First-principles data

| compound | space group | functional | result |
|---|---|---|---|
| BaPdZnAl | R3m | PET-OMAD-S (machine-learned potential) | elastic constant C44 13.10 GPa; Poisson's ratio (Hill average) 0.319; longitudinal speed of sound in a polycrystal 3.773 km/s; transverse speed of sound in a polycrystal 1.947 km/s; elastic Debye temperature 224.9 K |
| tetragonal Fe4CoGa | No. 123 | PET-OMat-S (machine-learned potential) | elastic constant C44 100.9 GPa; Poisson's ratio (Hill average) 0.285; longitudinal speed of sound in a polycrystal 5.218 km/s; transverse speed of sound in a polycrystal 2.859 km/s; elastic Debye temperature 416.8 K |
| rhombohedral MgPbSe2 | No. 160 | MACE-MPA-0 (machine-learned potential) | elastic constant C44 25.46 GPa; Poisson's ratio (Hill average) 0.298; longitudinal speed of sound in a polycrystal 3.559 km/s; transverse speed of sound in a polycrystal 1.909 km/s; elastic Debye temperature 215.5 K |
| tetragonal In2Ga3Sb5 | No. 119 | PET-MAD-S 1.6 (machine-learned potential) | elastic constant C44 33.08 GPa; Poisson's ratio (Hill average) 0.262; Vickers hardness (empirical estimate) 3.861 GPa; longitudinal speed of sound in a polycrystal 3.778 km/s; transverse speed of sound in a polycrystal 2.145 km/s; elastic Debye temperature 225.3 K |
| trigonal SnGe2Se2Te | No. 156 | PET-MAD-S 1.6 (machine-learned potential) | elastic constant C44 29.21 GPa; Poisson's ratio (Hill average) 0.222 |
| tetragonal Ta2WSi2 | No. 127 | MACE-MPA-0 (machine-learned potential) | elastic constant C44 174.8 GPa; Poisson's ratio (Hill average) 0.306; longitudinal speed of sound in a polycrystal 5.955 km/s; transverse speed of sound in a polycrystal 3.151 km/s; elastic Debye temperature 428.0 K |
| hexagonal Cs2AgAuTe2 | No. 187 | PET-MAD-S 1.6 (machine-learned potential) | elastic constant C44 12.45 GPa; Poisson's ratio (Hill average) 0.268; longitudinal speed of sound in a polycrystal 2.678 km/s; transverse speed of sound in a polycrystal 1.507 km/s; elastic Debye temperature 149.6 K |
| tetragonal PtPdNi2Si2 | No. 99 | PET-OMat-S (machine-learned potential) | elastic constant C44 63.10 GPa; Poisson's ratio (Hill average) 0.353; longitudinal speed of sound in a polycrystal 5.220 km/s; transverse speed of sound in a polycrystal 2.485 km/s; elastic Debye temperature 355.3 K |
| tetragonal Ag2CuPS4 | No. 82 | PET-OMAD-S+D3(BJ) (machine-learned potential) | elastic constant C44 11.64 GPa; Poisson's ratio (Hill average) 0.421; longitudinal speed of sound in a polycrystal 4.504 km/s; transverse speed of sound in a polycrystal 1.660 km/s; elastic Debye temperature 211.9 K |
| rhombohedral Y3C2 | No. 166 | SevenNet-l3i5 (machine-learned potential) | elastic constant C44 15.20 GPa; Poisson's ratio (Hill average) 0.290; longitudinal speed of sound in a polycrystal 4.804 km/s; transverse speed of sound in a polycrystal 2.613 km/s; elastic Debye temperature 312.8 K |
| trigonal Li2ThBr6 | No. 162 | MACE-MPA-0+D3(BJ) (machine-learned potential) | elastic constant C44 4.10 GPa; Poisson's ratio (Hill average) 0.276 |
| rhombohedral LaIrNi2 | No. 160 | PET-OMat-S (machine-learned potential) | elastic constant C44 7.22 GPa; Poisson's ratio (Hill average) 0.363 |